DFT results

With HISS, we obtain for the (111) facet of Ba₆Sr₂Pd intermetallic (space group Fm3̄m) (t_film = 7.2 Å) a calculated band gap of 0.00 eV.
Calculations on Pt₃TiS₃TeSe₄ (space group Cm) with vdW-DF yield a calculated band gap of 0.00 eV.
Calculations on FeCoZn intermetallic (space group I4mm) with HISS yield a calculated band gap of 0.00 eV.
With HISS, we obtain for an ordered Sn₀.₂Ge₀.₈S₀.₂Se₀.₈(112̄0) slab (space group R3m) (t_film = 5.9 Å) a calculated band gap of 1.38 eV.
With PBEsol, we obtain for Ir2AlInO8 (space group P-1) a calculated band gap of 0.00 eV.
With HSEsol, we obtain for LiH₃O₂ (space group C2/m) a calculated band gap of 6.70 eV.
With HSE06, we obtain for ordered BaSe₀.₈Te₀.₂ (space group Immm) a calculated band gap of 2.58 eV.
Calculations on Ti6CO2 (space group Pnnm) with HISS yield a calculated band gap of 0.00 eV.
Calculations on ScRhAu2 (space group I4/mmm) with HSE12 yield a calculated band gap of 0.00 eV.
With r2SCAN+rVV10, we obtain for GeSb₂Te₄ (space group R3m) a calculated band gap of 0.26 eV.
Calculations on the (112̄0) facet of magnesium platinum silicide (Mg₄PtSi₂) (space group R3̄m) (t_film = 8.8 Å) with HISS yield a calculated band gap of 0.00 eV.
With PBEsol, we obtain for the (110) facet of MnCo₄Ga₅ intermetallic (space group P4/mmm) (t_film = 5.9 Å) a calculated band gap of 0.00 eV.
Calculations on ordered Mg₀.₅Zn₀.₅Te₀.₁₂₅Se₀.₈₇₅ (space group Pm) with MN12-SX yield a calculated band gap of 2.82 eV.
Calculations on CaSr3Ni (space group Fmm2) with PBEsol yield a calculated band gap of 0.00 eV.
Calculations on a (110) film of Ti2NbSb (about 10 Å thick (on the ordered crystal's own axes)) with WC yield a calculated band gap of 0.00 eV.
Calculations on ordered Cd₀.₇₅Zn₀.₂₅Se (space group I4̄2m) with HSE06 yield a calculated band gap of 1.75 eV.
When bulk AlSb (F-43m) is measured, the band gap is 1.65 eV (indirect). Calculations on the (100) surface of AlSb (space group P42/mnm) (11.2 Å film) with HSE06 yield a calculated band gap of 0.75 eV.
Calculations on the (112̄0) facet of yttrium palladium selenide (Y₂PdSe) (space group R3̄m) (t_film = 5.9 Å) with PBEsol yield a calculated band gap of 0.00 eV.
Calculations on Ba3Sn2 (space group P43212) with LDA yield a calculated band gap of 0.45 eV.
Calculations on sodium aluminum tantalum oxide (NaAl₂TaO₆) (space group R3̄) with HSE06 yield a calculated band gap of 6.06 eV.
With PBEsol+DMFT, we obtain for FeRu₃Ga₂ intermetallic (space group Amm2) a calculated band gap of 0.00 eV.
With HSE06, we obtain for an ordered SnS₀.₂Se₀.₈(110) slab (space group I4/mmm) (t_film = 11.8 Å) a calculated band gap of 1.06 eV.
Calculations on the (110) facet of lithium calcium bromide (Li₂CaBr₄) (space group C2/m) (t_film = 8.1 Å) with PBEsol yield a calculated band gap of 4.49 eV.
With AM05, we obtain for the (101̄0) facet of La₆GaSn₂ intermetallic (space group P6̄2m) (t_film = 21.2 Å) a calculated band gap of 0.00 eV.
Calculations on wolframite-type TaScO₄ with r2SCAN yield a calculated band gap of 4.66 eV.
Calculations on the (100) surface of GaMoO4F (space group P4/nmm) (16.9 Å film) with HSE06 yield a calculated band gap of 4.51 eV.
Calculations on the (101) facet of Y₅NiAu₄ intermetallic (space group P4/mmm) (t_film = 10.3 Å) with r2SCAN+rVV10 yield a calculated band gap of 0.00 eV.
Calculations on a Ga₂InBAs₄(112̄0) slab (space group R3m) (t_film = 7.8 Å) with HSE06 yield a calculated band gap of 1.40 eV.
Calculations on CeTeCl (space group P4/nmm) with HSE06 (remark: doubtful) yield a calculated band gap of 1.05 eV.
Calculations on magnesium cadmium zinc selenide (MgCdZnSe₃) (space group Imm2) with PBEsol+D3(BJ) yield a calculated band gap of 1.17 eV.
Calculations on ordered BaSi₁.₅Ge₀.₅ (space group Imm2) with PBEsol yield a calculated band gap of 0.00 eV.
As measured, bulk CeSi2 (ThSi2 type, I41/amd) has a band gap of 0 eV (a metal, no gap). Calculations on the (110) facet of cerium silicide (CeSi₂) (space group I4₁/amd) (t_film = 7.1 Å) with HSE06 yield a calculated band gap of 0.00 eV.